Simulation summary

PBEsol run on Heusler InMnNi2, neutral In antisite on the Mn site (In_Mn), 32-atom supercell finished: average outward displacement of the defect's nearest neighbors = 0.045 Å, largest host-atom relaxation distance = 0.045 Å
r²SCAN run on YbAl2 (space group Fd-3m), neutral Al vacancy, 24-atom cell (remark: doubtful) finished: average outward displacement of the defect's nearest neighbors = -0.006 Å
r²SCAN run on L12 CrPd3 (space group Pm-3m), neutral Cr-on-Pd antisite, 32-atom cell finished: average outward displacement of the defect's nearest neighbors = -0.015 Å, largest host-atom relaxation distance = 0.084 Å
r²SCAN run on monoclinic Zn6CdO7 (space group C2), neutral O vacancy (V_O) (site 2 of 4), 28-atom supercell finished: average outward displacement of the defect's nearest neighbors = -0.183 Å, largest host-atom relaxation distance = 0.189 Å
r²SCAN run on tetragonal BiAgPd6 (space group P4/mmm), neutral Bi vacancy (V_Bi), 32-atom supercell finished: average outward displacement of the defect's nearest neighbors = -0.067 Å, largest host-atom relaxation distance = 0.070 Å
r²SCAN run on ScNi4As2 (space group P42/mnm), neutral As vacancy, 28-atom cell finished: average outward displacement of the defect's nearest neighbors = -0.082 Å, largest host-atom relaxation distance = 0.510 Å
r²SCAN run on rhombohedral Cr2Ti2C3N (space group R-3m), neutral Ti vacancy (V_Ti), 32-atom supercell finished: average outward displacement of the defect's nearest neighbors = 0.035 Å, largest host-atom relaxation distance = 0.159 Å
r²SCAN run on rhombohedral Ga2InScN4 (space group R-3m), neutral Sc vacancy (V_Sc), 32-atom supercell finished: average outward displacement of the defect's nearest neighbors = 0.096 Å, largest host-atom relaxation distance = 0.116 Å